First-principles data

## a-InGaZnO4 at a low density of 5.24 g/cm³, O atom (bonded to 2 In and 2 Zn; to 2 In and 1 Zn without the defect; 3.51 Å from the defect) at an O vacancy holding one H (charge +1; as H on metal; the missing O was bonded to 1 In, 1 Ga and 1 Zn; nearest metals Ga at 1.5 Å, Zn at 2.4 Å, In at 3.3 Å, Zn at 3.4 Å and Zn at 3.4 Å)
r2SCAN results
remark: not checked against measurements; a learned potential made the glass; without the cell's charged background, about 0.2 eV higher per unit of positive charge; with the core hole its sign may differ
ΔEB(O 1s, initial state) with respect to the pristine-film O average: -0.01 eV
O 1s binding energy shift without final-state effects, relative to the same atom in the absence of the defect: 0.25 eV

## calcium-doped tetragonal HfO2 (space group P42/nmc) with Ca on 6.25% of its cation sites and compensating vacancies on 3.12% of its O sites, Hf30Ca2O62 SQS supercell, one configuration, matched to the polar phase's (001) plane at 0% biaxial strain, own lowest-energy orientation
LDA results
remark: not checked against measurements; the tetragonal cell is distorted, and is tetragonal only on average
ε∞ (mean): 5.03

## clean (110) surface of Cu, reaction MoCl5 → MoCl4* + Cl* (dissociative adsorption), A = 1.08 nm² per surface cell
r2SCAN+rVV10 results
Bader charge on the reacting Cu atom in the transition state: 0.21 e
Bader charge on the reacting Mo atom in the transition state: 1.34 e
Bader charge on the reacting Cl atom in the transition state: -0.55 e

## AlN in the flat-layer P6_3/mmc-type hexagonal structure (planarity imposed), with Zn on 8.33% and Si on 8.33% of cation sites, on a wurtzite-phase (0001) template at 0% epitaxial strain, single quasirandom Al40Zn4Si4N48 supercell
r2SCAN+rVV10 results
CN_eff(N): 3.4
average bond distance of N to its bonded neighbors: 1.814 Å

## atomic O adsorbed on hydroxylated wurtzite ZnO(10-10), with 3.0 terminal OH, 3.0 bridging OH and 3.0 H2O per nm², coverage 0.75 per nm², reacted: O2H (with OH from the surface, on Zn)
RPBE-D3//r2SCAN+rVV10 results
remark: not checked against measurements; other products may be lower
reactive chemisorption energy, gas-phase reference (negative = exothermic): -1.93 eV

## monoclinic HfO2 in P21/c, W on Hf's site next to interstitial O, charge 0, atom: O with 1 W at 1.97 Å, 2 Hf at 2.22 to 2.28 Å and 4 O at 2.26 to 2.51 Å, part of the defect
HSE06 ΔSCF on r2SCAN geometries results
remark: such values missed their lab check
O 1s core-level shift with respect to the site-averaged pristine bulk value: -0.44 eV

## molybdenum disilicide (MoSi2) in No. 139, C11b, tension ∥ [111], all other σij = 0
r2SCAN results
elastic modulus E in the small-strain limit: 500 GPa

## Ru(0001) slab with H adatoms in threefold fcc sites at full monolayer coverage, C atom (in C7H20NSi, which has no bond to the surface; bonded to 3 H and C; one of 2 alike) of reacted SiMe3(NEt2) (turned into C7H20NSi (with H from the slab, with no bond to the surface)), adsorption density 0.99 nm⁻²
r2SCAN on r2SCAN+rVV10 geometries results
remark: other products may be lower; the hole is probably overscreened in this small cell; a charge-transfer final state, so the main line may lie higher
net Bader charge of the core-ionized carbon atom, core-hole charge included: -1.17 e
gain in QTAIM electron population of the adsorbate due to the core hole (exaggerates the charge transfer): 0.47

## an adatom of Cl on free-standing monolayer InSe
r2SCAN+rVV10 results
remark: the same atoms are lower as another defect; such values missed their lab check
charge-state transition level (0/−1) referenced to the VBM: 1.32 eV
charge-state transition level (0/−1) under the CBM: 0.75 eV
CTL (0/-1) w.r.t. vacuum: -4.95 eV

## amorphous oxide of In and Ga in the atomic ratio 1:1, Ga atom (bonded to 5 O; 3.39 Å from the defect) at interstitial H (charge -1; as H on metal; nearest metals Ga at 1.7 Å, Ga at 2.2 Å, In at 2.3 Å, In at 2.9 Å and Ga at 3.1 Å)
r2SCAN results
remark: not checked against measurements; a learned potential made the glass; usually not the lowest form at this charge; includes a lasting rearrangement of the glass; without the cell's charged background, about 0.2 eV higher per unit of positive charge; with the core hole its sign may differ
ΔEB(Ga 1s, initial state) with respect to the pristine-film Ga average: -0.34 eV
Ga 1s binding energy shift without final-state effects, relative to the same atom in the absence of the defect: -0.16 eV

## Nb6Zn7 in R-3m, r2SCAN structure
r2SCAN + Boltzmann transport with a constant mean free path results
remark: this method missed its lab check; the bands' parts of the mean Hall coefficient nearly cancel, so unequal scattering could change even its sign
ordinary low-field Hall coefficient RH for B ∥ a at 295 K (negative for electrons): 5.76 ×10⁻¹⁰ m³/C
295 K low-field ordinary Hall coefficient (B along c, electrons negative, holes positive): -29.8 ×10⁻¹⁰ m³/C
ordinary Hall coefficient R0 in the weak-field limit at 295 K, averaged over directions (negative for electron-like carriers): -6.09 ×10⁻¹⁰ m³/C

## ferroelectric lithium tantalate in No. 161, F(i), under the most favourable growth conditions for the dopant, Δμ_F = -3.04 eV relative to the elemental phase
r2SCAN with HSE06 band edges results
remark: a lower state may be missing; not checked against measurements
defect formation energy at the valence band maximum (q = +5): -1.72 eV
defect formation energy at the valence band maximum (q = 0): 3.76 eV
defect formation energy at the valence band maximum (q = -1): 5.25 eV
defect formation energy with EF halfway between the VBM and CBM: 2.54 eV